First-principles data

At the r2SCAN+rVV10 level, PdGaF₇ in No. 2 shows a net magnetization of 0.0 Bohr magnetons per atom.
According to r2SCAN+U, HoCdMnScO₆ in No. 14 (remark: 4f moments left out) has a net magnetization of 0.0 Bohr magnetons per atom.
According to DFT (r2SCAN), Ca₂RhSi in No. 26 has a net magnetization of 0.0 Bohr magnetons per atom.
According to DFT (r2SCAN), CuIn2GaO5 in C2/m has a net magnetization of 0.0 Bohr magnetons per atom.
According to r2SCAN+rVV10, BiPtTiO6 in P21212 has a net magnetization of 0.0 Bohr magnetons per atom.
At the hybrid DFT (HSE06) level, NiTi₂NbN₅ in No. 12 shows a net magnetization of 0.0 Bohr magnetons per atom.
At the DFT (r2SCAN) level, CuIrO₂ in No. 12 shows a net magnetization of 0.0 Bohr magnetons per atom.
At the DFT (r2SCAN) level, AcMnN₂ in No. 59 shows a net magnetization of 0.0 Bohr magnetons per atom.